[r²SCAN+D3(BJ)] GaB5As6 in Pmm2, V_B^{×} (site 3 of 3), 24 atoms per supercell, pure elements as reference (remark: doubtful: it includes the strain energy of another functional's geometry): formation enthalpy = 2.41 eV
[LAK] NaFeAs in P4/nmm, neutral Na vacancy, 24-atom cell, from the pure elements (remark: doubtful: it includes the strain energy of another functional's geometry): formation enthalpy = -2.75 eV
[GGA-PBE] ZrSi3O8 in P3, V_O^{×} (site 4 of 4), 36 atoms per supercell, pure elements as reference (remark: doubtful: it includes the strain energy of another functional's geometry): formation enthalpy = 5.25 eV
[GGA-PBEsol] Ti3Al5 in Pmmm, V_Al^{×} (site 3 of 4), Al-rich limit, 32-atom supercell: formation enthalpy = 1.93 eV
[r²SCAN+rVV10] WMoSSe3 in P3m1, V_Se^{×} (site 3 of 3), 24 atoms per supercell, pure elements as reference (remark: doubtful: it includes the strain energy of another functional's geometry): formation enthalpy = 3.04 eV
[r²SCAN] GaAl2P2As in P1, Ga_Al^{×} (site 2 of 4), 24 atoms per supercell, pure elements as reference (remark: doubtful: it includes the strain energy of another functional's geometry): formation enthalpy = 0.45 eV
[WC] WMo3S6Se2 in Cm, V_S^{×} (site 2 of 6), 24 atoms per supercell, pure elements as reference (remark: doubtful: it includes the strain energy of another functional's geometry): formation enthalpy = 3.34 eV
[PET-OMAD-S (machine-learned potential)] SnSi3CGe3 in P3m1, neutral Ge-on-Sn antisite, 32-atom cell, from the pure elements: formation enthalpy = 0.46 eV
[GGA-PBEsol] HfTiN2 in P4/mmm, V_N^{×} (next to 4 Hf and 2 Ti), 32 atoms per supercell, pure elements as reference: formation enthalpy = 3.63 eV
[SevenNet-l3i5 (machine-learned potential)] Hf3ZrN4 in I4/mmm, C_i^{×}, 32 atoms per supercell, pure elements as reference: formation enthalpy = 3.31 eV
[MACE-MPA-0+D3(BJ) (machine-learned potential)] Mo2SSe2Te in P3m1, V_Se^{×} (site 1 of 2), 24 atoms per supercell, pure elements as reference: formation enthalpy = 2.94 eV
[MACE-MPA-0 (machine-learned potential)] θ-Al2O3 in C2/m, neutral O vacancy (site 3 of 3), 30-atom cell, O-rich: formation enthalpy = 7.89 eV
[PET-OMat-S (machine-learned potential)] Mn2SSe in R-3m, Se_Mn^{×}, 28 atoms per supercell, pure elements as reference: formation enthalpy = 1.48 eV
[GGA-PBE] WVS2Se2 in P3m1, Vac_Se^{×} (next to 3 W), 24 atoms per supercell, pure elements as reference (remark: doubtful: it includes the strain energy of another functional's geometry): formation enthalpy = 2.41 eV
[GGA-PBEsol] Zn5S3SeTe in Imm2, Se_S^{×} (site 2 of 3), 30 atoms per supercell, pure elements as reference: formation enthalpy = 0.29 eV
[r²SCAN] HfSSe in P3m1, S_Se^{×}, referenced to the elemental phases, 27 atoms per supercell, biaxial ε∥ = +1% in (0001) (remark: doubtful: it includes the strain energy of another functional's geometry): formation enthalpy = -0.46 eV
[GGA-PBEsol] spinel Ge3N4, V_Ge^{×} (6-fold site), N-rich limit, 28-atom supercell (remark: doubtful): formation enthalpy = 7.38 eV
[r²SCAN+rVV10] MnSeO4 in Cmcm, neutral Mn-on-Se antisite, 36-atom cell, from the pure elements (remark: not the ground state; doubtful: it includes the strain energy of another functional's geometry): formation enthalpy = -2.86 eV
[GGA-PBE] MnB2 in P6/mmm, C_i^{×}, B-rich limit, 24-atom supercell (remark: not the ground state): formation enthalpy = 5.15 eV
[PET-OMAD-S (machine-learned potential)] In4PSb3 in P-4m2, neutral Sb-on-P antisite, 32-atom cell, from the pure elements: formation enthalpy = 0.05 eV
[SevenNet-l3i5+D3(BJ) (machine-learned potential)] InAs in P3m1, Li_i^{×}, 36 atoms per supercell, pure elements as reference: formation enthalpy = -0.62 eV
[SevenNet-l3i5 (machine-learned potential)] Sn5SiGe6 in P3m1, neutral Sn vacancy (site 1 of 5), 36-atom cell, from the pure elements: formation enthalpy = 1.57 eV
[r²SCAN+D4] In3GaTeSe3 in P3m1, Ga_i^{×}, 32 atoms per supercell, pure elements as reference (remark: doubtful): formation enthalpy = 1.51 eV
[GGA-PBE] LiIrAl2 in Fm-3m, V_Ir^{×}, 32 atoms per supercell, pure elements as reference: formation enthalpy = 3.18 eV
[GGA-PBE] HfZr2N3 in P-3m1, neutral C interstitial, 36-atom cell, from the pure elements: formation enthalpy = 4.27 eV
[r²SCAN] FeB-type LaSi in Pnma, V_Si^{×}, Si-rich limit, 32-atom supercell: formation enthalpy = 2.24 eV
[RPBE] LaYO3 in P2_1/m, V_La^{×}, 30 atoms per supercell, pure elements as reference (remark: doubtful: it includes the strain energy of another functional's geometry): formation enthalpy = 11.22 eV
[GGA-PBEsol] Hf4CN2 in Cmme, neutral N vacancy (site 2 of 2), 28-atom cell, from the pure elements: formation enthalpy = 3.45 eV
[GGA-PBE] SnGe in P3m1, V_Sn^{×} (next to 4 Ge), Sn-rich limit, 32-atom supercell: formation enthalpy = 1.67 eV
[GGA-PBEsol] Ga4Al2P3As3 in P3m1, P_Al^{×} (next to 4 P), 36 atoms per supercell, pure elements as reference: formation enthalpy = 2.73 eV
[GGA-PBE] Be2YN2Br in P-6m2, neutral Y vacancy, 24-atom cell, from the pure elements: formation enthalpy = 3.60 eV
[rVV10] MgZnSiO4 in Imma, V_Si^{×}, 28 atoms per supercell, pure elements as reference (remark: doubtful: it includes the strain energy of another functional's geometry): formation enthalpy = 11.52 eV